Simulation summary

[revTPSS] trigonal Ga3NPAs (P3m1, trigonal): density of states within about 0.2 eV of the Fermi energy = 0.086 states/eV per atom
[PBE] tetragonal FeNaAs (P4/nmm, tetragonal), +1.2% (001) biaxial strain: density of states within about 0.2 eV of the Fermi energy = 0.492 states/eV per atom
[PBEsol] cubic MgCu (Pm-3m, cubic): density of states within about 0.2 eV of the Fermi energy = 0.296 states/eV per atom, mean Fermi velocity ⟨vF⟩ = 11.62 10⁵ m/s
[PBE] NbMoN2 (P3m1), at 4 GPa: density of states within about 0.2 eV of the Fermi energy = 0.616 states/eV per atom
[r2SCAN] cubic TaC (Fm-3m, cubic), in the unit cell of VC: density of states within about 0.2 eV of the Fermi energy = 0.256 states/eV per atom, mean Fermi velocity ⟨vF⟩ = 10.90 10⁵ m/s
[LDA] monoclinic NbTaCN (Pm, monoclinic), uniaxial [100] strain of +3%: density of states within about 0.2 eV of the Fermi energy = 0.563 states/eV per atom
[r2SCAN] tetragonal GaAuRe2 (P4/mmm, tetragonal): density of states within about 0.2 eV of the Fermi energy = 0.745 states/eV per atom, mean Fermi velocity ⟨vF⟩ = 4.765 10⁵ m/s
[LDA] hexagonal CuIr (P-6m2, hexagonal), in the unit cell of CoCu: density of states within about 0.2 eV of the Fermi energy = 0.868 states/eV per atom, mean Fermi velocity ⟨vF⟩ = 3.999 10⁵ m/s
[TPSS] orthorhombic ordered Zr0.5Ti0.5Si (Pmn21, orthorhombic), uniaxial [010] strain of -4.5% (remark: doubtful: the average over energy may be far from the value at the Fermi level itself, and can even change the other way): density of states within about 0.2 eV of the Fermi energy = 0.293 states/eV per atom
[LDA] cubic GaReZn4 (F-43m, cubic): density of states within about 0.2 eV of the Fermi energy = 0.632 states/eV per atom
[PBE] C15 W2Zr: density of states within about 0.2 eV of the Fermi energy = 0.468 states/eV per atom
[PBEsol] trigonal SnMgAu2Y2 (P3m1, trigonal): density of states within about 0.2 eV of the Fermi energy = 0.716 states/eV per atom
[LDA] hexagonal NiPd (P-6m2, hexagonal), +0.75% (10-10) biaxial strain: density of states within about 0.2 eV of the Fermi energy = 1.986 states/eV per atom, mean Fermi velocity ⟨vF⟩ = 2.153 10⁵ m/s, spin polarization near EF = -78.98 %, largest on-site spin moment = 0.792 μB
[PBE] tetragonal Bi2AuTl (P4/mmm, tetragonal) (remark: doubtful: the k-mesh, or the interpolation on it, may be too coarse): density of states within about 0.2 eV of the Fermi energy = 0.539 states/eV per atom, mean Fermi velocity ⟨vF⟩ = 7.940 10⁵ m/s
[PBE] orthorhombic MoWAl (Imm2, orthorhombic), external pressure of 8 GPa: density of states within about 0.2 eV of the Fermi energy = 0.619 states/eV per atom, mean Fermi velocity ⟨vF⟩ = 4.981 10⁵ m/s
[PBEsol] tetragonal Cu2FCl (P4/mmm, tetragonal), external pressure of 2 GPa (remark: doubtful): density of states within about 0.2 eV of the Fermi energy = 0.048 states/eV per atom